Ba,Mo-codoped polar orthorhombic ZrO2 (Pca2₁) with 3.12% Ba and 3.12% Mo on the cation sites (cell and ions relaxed to zero stress, single Zr30BaMoO64 SQS cell, single-domain state, 1 along the long axis, 3 along P measured from the fluorite phase) was studied in DFT-HSE06 (remark: not checked against measurements), where its elastic constant C44 equals 77 GPa, its elastic constant C55 equals 50 GPa and its elastic constant C66 equals 93 GPa. Y,F-codoped polar orthorhombic HfO2 (Pca2₁) with Y on 3.12% of cation sites and F on 1.56% of anion sites (cell and ions relaxed to zero stress, single Hf31YO63F SQS cell, single-domain state, 1 along the long axis, 3 along P measured from the fluorite phase) was studied in DFT-PBEsol (remark: not checked against measurements), where its elastic constant C44 equals 90 GPa, its elastic constant C55 equals 90 GPa and its elastic constant C66 equals 130 GPa. Within r2SCAN+rVV10, the polar Pca2₁ phase of Hf0.5Zr0.5O2 with 6.25 cat.% Pr and compensating vacancies on 1.56% of O sites (cell and ions relaxed to zero stress, single Hf15Zr15Pr2O63 SQS cell, single-domain state, 1 along the long axis, 3 along P measured from the fluorite phase) (remark: not checked against measurements) is found to have an elastic constant C44 of 87 GPa, an elastic constant C55 of 81 GPa and an elastic constant C66 of 115 GPa. Within DFT-PBEsol, Sc,H-codoped polar orthorhombic Hf0.5Zr0.5O2 (Pca2₁) with Sc on 6.25% of cation sites and H on 3.12% of anion sites (cell and ions relaxed to zero stress, single Hf15Zr15Sc2O62H2 SQS cell, single-domain state, 1 along the long axis, 3 along P measured from the fluorite phase) (remark: not checked against measurements) is found to have an elastic constant C44 of 82 GPa, an elastic constant C55 of 85 GPa and an elastic constant C66 of 120 GPa. Si-doped polar orthorhombic Hf0.25Zr0.75O2 (Pca2₁) with Si on 6.25% of cation sites (cell and ions relaxed to zero stress, single Zr23Hf7Si2O64 SQS cell, single-domain state, 1 along the long axis, 3 along P measured from the fluorite phase) was studied in DFT-HSE06 (remark: not checked against measurements; the polar phase is strongly distorted; a more distorted form of the stress-free polar phase is lower), where its elastic constant C44 equals 80 GPa, its elastic constant C55 equals 26 GPa and its elastic constant C66 equals 87 GPa. La,V-codoped polar orthorhombic Hf0.5Zr0.5O2 (Pca2₁) with 9.38% La and 9.38% V on the cation sites (cell and ions relaxed to zero stress, single Hf13Zr13La3V3O64 SQS cell, single-domain state, 1 along the long axis, 3 along P measured from the fluorite phase) was studied in DFT (LDA) (remark: not checked against measurements), where its elastic constant C44 equals 66 GPa, its elastic constant C55 equals 47 GPa and its elastic constant C66 equals 81 GPa. Within r2SCAN+rVV10, polar orthorhombic (Pca21) Hf0.5Zr0.5O2 with Y on 9.38% of the cation sites and V on 9.38% of the cation sites (stress-free, one quasi-random Hf13Zr13Y3V3O64 cell, single domain, axis 1 the long one and 3 along the polarization as counted from fluorite) (remark: not checked against measurements; the polar phase is strongly distorted) is found to have an elastic constant C44 of 54 GPa, an elastic constant C55 of 15 GPa and an elastic constant C66 of 68 GPa. Within DFT-r2SCAN, Al,Cl-codoped polar orthorhombic ZrO2 (Pca2₁) with Al on 6.25% of cation sites and Cl on 3.12% of anion sites (cell and ions relaxed to zero stress, single Zr30Al2O62Cl2 SQS cell, single-domain state, 1 along the long axis, 3 along P measured from the fluorite phase) (remark: not checked against measurements) is found to have an elastic constant C44 of 78 GPa, an elastic constant C55 of 49 GPa and an elastic constant C66 of 92 GPa. polar orthorhombic (Pca21) ZrO2 with Ho on 6.25% of the cation sites and compensating vacancies on 1.56% of the O sites (stress-free, one quasi-random Zr30Ho2O63 cell, single domain, axis 1 the long one and 3 along the polarization as counted from fluorite) was studied in DFT-HSE06 (remark: not checked against measurements), where its elastic constant C44 equals 83 GPa, its elastic constant C55 equals 70 GPa and its elastic constant C66 equals 107 GPa. Ti-doped polar orthorhombic Hf0.75Zr0.25O2 (Pca2₁) with Ti on 6.25% of cation sites (cell and ions relaxed to zero stress, single Hf23Zr7Ti2O64 SQS cell, single-domain state, 1 along the long axis, 3 along P measured from the fluorite phase) was studied in DFT-PBEsol (remark: not checked against measurements), where its elastic constant C44 equals 86 GPa, its elastic constant C55 equals 84 GPa and its elastic constant C66 equals 127 GPa. Within DFT-r2SCAN, La,V-codoped polar orthorhombic HfO2 (Pca2₁) with 3.12% La and 3.12% V on the cation sites (cell and ions relaxed to zero stress, single Hf30LaVO64 SQS cell, single-domain state, 1 along the long axis, 3 along P measured from the fluorite phase) (remark: not checked against measurements) is found to have an elastic constant C44 of 87 GPa, an elastic constant C55 of 69 GPa and an elastic constant C66 of 114 GPa. Within DFT-PBEsol, Mg,Ta-codoped polar orthorhombic Hf0.5Zr0.5O2 (Pca2₁) with 3.12% Mg and 6.25% Ta on the cation sites (cell and ions relaxed to zero stress, single Zr15Hf14Ta2MgO64 SQS cell, single-domain state, 1 along the long axis, 3 along P measured from the fluorite phase) (remark: not checked against measurements) is found to have an elastic constant C44 of 84 GPa, an elastic constant C55 of 85 GPa and an elastic constant C66 of 122 GPa.